Computed values

* WVSTe3 (space group P3m1, trigonal), with the lattice vectors of WMoSTe3: PBEsol+DMFT maximum PM-phase persistent d-shell moment 0.774 μB, maximum equal-time d-shell moment 2.011 μB, quasiparticle mass enhancement 1.649
* Sr2CaBr6 (space group C2/m, monoclinic), ε_[001] = -1.5%, uniaxial: r2SCAN+D3(BJ) E_strain 0.890 meV atom⁻¹, longitudinal stress in uniaxial tension (+) or compression (−) -0.514 GPa
* La2Si2O7 (space group Fd-3m): MACE-MPA-0 (machine-learned potential) compression modulus 196 GPa
* C16H16N2Te4 (space group P-1, triclinic): r2SCAN meta-GGA theoretical bandgap 0.5 eV
* ScPdSn (space group P-62m, hexagonal), ε_[0001] = +2%, uniaxial: WC DOS near EF (about ±0.2 eV) 0.370 states/eV per atom
* K2HgSiTe4 (space group I-42m, tetragonal): HSE06 hybrid DFT E_f -0.6 eV/atom
* rock salt zirconium monosulfide: DFT (PBEsol) compression modulus 149 GPa
* MnTiF6 (space group Fm-3m), -1.5% biaxial strain in the (111) plane: DD-r2SCANH highest spin magnetic moment among all atomic sites 4.678 μB